First-principles data

Calculations on the reaction Si-Si + HF → Si-F + H-Si of one molecule with one Si-Si bond in Si-rich hydrogenated amorphous silicon nitride (a-SiN:H, 13 at.% H, Si52N56H16 supercell) (at one representative 2.34 Å bond, attacked Si coordinated to 3 N and 1 Si, leaving Si coordinated to 3 N and 1 Si at 94°, 101° and 129° to that bond) with r2SCAN+rVV10 (remark: barely checked against measurements; the glass is a bond-switching model; other bonds change too; probably about 0.2 eV too low, to judge by coupled cluster on molecules; the highest of 2 saddles) yield a transition-state energy (relative to the free gas and the empty glass) of 1.67 eV and an activation barrier (from the molecule's lowest state beside the bond) of 2.03 eV.